Computed values

GFN1-xTB (tight binding) run on gallium aluminum phosphide (GaAlP2) (P3m1), +0.8% [0001] uniaxial strain finished: cell volume per atom = 22.0 Å³ per atom